Simulation summary

At the r²SCAN+rVV10 level, a free-standing (001) film of 6 cation layers cut from α-PbO2-type (Pbcn) TiO2 (indexed on a 4.5 × 5.5 × 4.9 Å cell, 2×1 cell, with 5 H2O taken up on each face per 50 Å² cell) (remark: not checked against measurements) shows a relative change in interlayer spacing from the bulk value for cation layers 1 and 2 (layer 1 at the surface, mean of the two faces) of 0.2 %, a relative change in interlayer spacing from the bulk value for cation layers 2 and 3 (layer 1 at the surface, mean of the two faces) of 0.3 % and a relative change in interlayer spacing from the bulk value for cation layers 3 and 4 (layer 1 at the surface, mean of the two faces) of -0.3 %.